Computed values

formula  symmetry  system  functional  remark  log10 of the vacancies per host atom needed to trap half of the Cl (100 °C)  log10 of the vacancies per host atom needed to trap half of the Cl (400 °C)  log10 of the vacancies per host atom needed to trap half of the Cl (800 °C)
TiAl  P4/mmm  Cl trapped at a vacancy of Ti  r2SCAN+rVV10 on rescaled r2SCAN geometries  not checked against measurements; run without spin, though r2SCAN would give the crystal moments  -37.1  -21.2  -13.9
gold  #225  Cl trapped at a vacancy  RPBE on rescaled r2SCAN geometries  not checked against measurements; the small cell strains the interstitial, raising its energy  -28.5  -16.0  -10.2